Within GGA-PBEsol, a neutral Cu-on-Ir antisite (site 2 of 2) in Ti2Ir2CoCuAl2 [P-4m2] (32-atom cell) is found to have a density of states within about 0.4 eV of the Fermi level of 0.555 states/eV per atom, a spin polarisation near the Fermi level of 13.45 %, a net spin moment of the cell of 4.05 μB and a largest spin moment on one atom of 1.053 μB.

Within optB86b-vdW, the (001) surface plane of wolframite indium niobate (7.7-Å-thick slab) is found to have an ionization energy of 6.74 eV.

A Sb atom occupying a Sn lattice site (Sb_Sn) in ZrNbSn [I4/mmm, no. 139] (1 in every 10 substituted) was studied in r²SCAN, where its density of states within about 0.4 eV of the Fermi level equals 0.515 states/eV per atom.

Within GGA-PBEsol, In₂GaP₃ [R3, no. 146] is found to have a calculated widest gap near the Fermi level of 0.681 eV and a calculated gap between filled and empty levels of 0.681 eV.

A P atom occupying a B lattice site (P_B) in dimanganese boride [I4/mcm, no. 140] (1 in every 8 substituted) was studied in GGA-PBEsol, where its substitution energy equals 0.57 eV.

Within MACE-MPA-0 (machine-learned potential), TiMoAl₄ [Imma, no. 74] is found to have a lowest optical phonon at the zone centre (negative if imaginary) of 90.36 cm⁻¹.

Within HISS+SOC, a sheet of Ag₂HfCl₆ [P3̄1m, no. 162] (2-layer-thick film) is found to have a calculated band gap of 4.84 eV.

A Hg atom occupying a Zn lattice site (Hg_Zn) (site 4 of 7) in MgZn₇S₅Te₃ [Cm, no. 8] (1 in every 14 substituted) was studied in HSE, where its substitution energy equals 1.34 eV.

A neutral Sc vacancy (V_Sc) in InScO₃ [R3m, no. 160] (35-atom supercell, elemental reference states) was studied in SevenNet-0 (machine-learned potential), where its defect formation energy equals 13.19 eV.

Within r²SCAN, a neutral Zn-on-Ag antisite (site 2 of 4) in Ag9Zn2Al [P4/mmm] (24-atom cell) is found to have a density of states within about 0.4 eV of the Fermi level of 0.298 states/eV per atom.

A Fe atom occupying a Ru lattice site (Fe_Ru) (site 4 of 4) in Ru₇Co [P6̄m2, no. 187] (14.3% Fe-doped) was studied in EV93, where its density of states within about 0.4 eV of the Fermi level equals 0.993 states/eV per atom, its spin polarisation near the Fermi level equals -14.83 %, its net spin moment of the cell equals 3.563 μB and its largest spin moment on one atom equals 2.406 μB.

Within LDA, a Te atom occupying an As lattice site (Te_As) (site 1 of 2) in In₂Ga₂PAs₃ [C2, no. 5] (1 in every 12 substituted) (remark: doubtful: it includes the strain energy of another functional's geometry) is found to have a substitution energy of 0.58 eV.